With r²SCAN+U, we obtain for monoclinic Fe$_{2}$O$_{2}$(TeO$_{3}$) (P2$_{1}$/c) a ΔE to next VB (same spin) of 0.00 eV.

With r2SCAN, we obtain for trigonal Gd$_{2}$O$_{2}$(CN$_{2}$) (P$\bar{3}$m1) a minimum C–N interatomic distance of 1.23 Å and a minimum Gd–O interatomic distance of 2.27 Å.

Calculations on orthorhombic Tl$_{3}$WO$_{7}$ (Cmcm) with r2SCAN yield a hyperbolic bandwidth of 0.48 eV and an interband ε$_{2}$ averaged over 800–2500 nm of 4.4.

With r2SCAN, we obtain for orthorhombic Mg$_{4}$In$_{3}$ (Immm) a volume-normalised absorption cross-section of a small spherical particle in water over 400–700 nm of 5.4 μm²/μm³ and a volume-normalised absorption cross-section of a small spherical particle in water over 700–1350 nm of 2.2 μm²/μm³.